Computed values

dissociation of adsorbed O2 into 2 adsorbed O on Rh(111) precovered with 1.9 MeCp per nm², cell cross-section 1.57 nm^2; rev-vdW-DF2 (remark: this method missed its lab check on clean surfaces' barriers); activation energy from the adsorbed reactant 0.06 eV; reverse activation barrier from the separately adsorbed products 2.58 eV
N2H4* → NH2NH* + H* on Ru(0001) at a DMBD precoverage of 1.3 nm⁻², 1.59 nm² cell, dmbd: 2,3-dimethylbutadiene; optB88-vdW//rev-vdW-DF2 (remark: the same calculation in rev-vdW-DF2 missed its lab check on clean surfaces' barriers); activation energy from the adsorbed reactant 0.97 eV; reverse activation barrier from the separately adsorbed products 1.51 eV
elementary step HCHO* → CH2* + O* on Br-covered Mo(110) with 6.2 preadsorbed Br atoms per nm², cell cross-section 1.12 nm^2; RPBE//rev-vdW-DF2; activation energy from the adsorbed reactant 0.40 eV; reverse activation barrier from the separately adsorbed products 2.21 eV; TS energy shift, covered minus clean surface, gas-referenced 0.78 eV
loss of one H atom from adsorbed Ir(CH2CHCH2)2 to the Ir(100) surface, leaving Ir(CH2CHCH2)(CH2CHCH)* and H*; rev-vdW-DF2 (remark: this method missed its lab check); activation energy from the adsorbed reactant 0.35 eV